{"compound": "LaTeSe2O(100) surface", "space_group": "P4/nmm, No. 129", "system": "8.2 Å film", "method": "r2SCAN meta-GGA", "surface energy σ [J m-2]": 0.64}
{"compound": "ThIrAl(10-10) surface", "space_group": "P-62m, No. 189", "system": "18.5 Å film", "method": "HSE06 hybrid DFT", "calculated band gap [eV]": 0.00}
{"compound": "Mo3VS3Te5", "space_group": "P1, No. 1", "system": "Bi_{Mo} center (site 1 of 3), 1 in 6", "method": "optB88-vdW", "remark": "doubtful: it includes the strain energy of another functional's geometry", "substitutional energy [eV]": 3.55}
{"compound": "Co2AlSi2", "space_group": "P-3m1, No. 164", "system": "Mo_{Co} center, 1 in 12", "method": "r2SCAN meta-GGA", "N(E) within ~0.4 eV of E_F [states/eV per atom]": 0.381}
{"compound": "Au5Ag6Sn", "space_group": "Immm", "method": "DFT (PBEsol)", "N(E) within ~0.4 eV of E_F [states/eV per atom]": 0.287}
{"compound": "ordered YGa1.5Al1.5", "space_group": "R-3m, No. 166", "method": "MS0", "calculated band gap [eV]": 0.00}
{"compound": "TlCuBiCl6(100) surface", "space_group": "C2, No. 5", "system": "10.4 Å film", "method": "HSE06 hybrid DFT", "VBM depth below vacuum [eV]": 7.65}
{"compound": "BSe", "space_group": "R-3m", "system": "sheet, 1 layer", "method": "r2SCAN+D3(BJ)", "energy of cleavage [J m-2]": 0.29}
{"compound": "CuCdZn2O4", "space_group": "P3m1, No. 156", "method": "DFT-LDA", "N(E) within ~0.4 eV of E_F [states/eV per atom]": 0.497, "maximum atom-resolved spin moment [μ_B]": 0.000}
{"compound": "SrZrSbAsO8", "space_group": "Cm, No. 8", "method": "SevenNet-l3i5+D3(BJ) (machine-learned potential)", "average volume per atom [Å3/atom]": 15.7}
{"compound": "KCu2BiCl6", "space_group": "R-3, No. 148", "system": "neutral V_{K} center, 40-atom cell, from the pure elements", "method": "HSE06 hybrid DFT", "remark": "doubtful: it includes the strain energy of another functional's geometry", "ΔE_f [eV]": 4.38}
{"compound": "U2Ir2Tl", "space_group": "P4/mbm, No. 127", "method": "PET-OMat-S (machine-learned potential)", "formation energy per atom [eV per atom]": -0.35}